compound & symmetry & case & theory & result & experiment \\
\hline
Ni2PdTe4 & Fd-3m & - & DFT (r2SCAN) & average volume per atom 23.0 Å^3/atom & - \\
ScZr6N8 & Fm-3m & dilute In solute & DFT (r2SCAN) & solution energy of In 1.88 eV; enthalpy of dissolution per In atom at saturation 1.88 eV; misfit volume of In 2.2 Å³ & - \\
Zn$_{5}$Ir$_{3}$ & Cmmm & (100) surface plane & DFT (r2SCAN) & E$_{surf}$ 1.63 J m-2 & - \\
15R-ZnS & R3m & - & hybrid DFT (HSE06) & calculated band gap 3.43 eV & ZnS (phase not stated): band gap = 3.6 eV (300 K) \\
Ga$_{24}$PdCo$_{11}$ & I4/mmm & - & DFT (r2SCAN) & shear modulus G 65 GPa; modulus of elasticity in tension 168 GPa & - \\
La$_{5}$PTe$_{4}$ & I4/mmm & - & r²SCAN+rVV10 & bulk modulus K 62 GPa & - \\
CdCu$_{2}$SiTe$_{2}$Se$_{2}$ & Fmm2 & - & a learned potential, on slabs that it relaxed and DFT didn't & mean surface energy γ of the equilibrium morphology (slabs relaxed by ML force field, not by DFT) 0.51 J m-2; area fraction of the dominant facet family in the Wulff shape (MLIP-relaxed slabs, no DFT relaxation) 41 %; flatness of the Wulff construction from slabs optimized with a machine-learned interatomic potential and not with DFT 1.299; Wulff shape elongation (MLIP-relaxed slabs, no DFT relaxation) 1.08; Wulff particle sphericity Ψ (surface slabs relaxed by a machine-learning force field, not DFT) 0.94 & - \\
Fe$_{2}$Lu$_{3}$Ge$_{7}$ & Cmmm & - & DFT (r2SCAN) & mass per unit volume 8.90 g/cm³; E$_{compound}$ − E$_{competing}$ phases 84 meV/atom; atomization energy per atom 4.51 eV atom⁻¹; density of states at the Fermi level 0.48 per eV per atom & - \\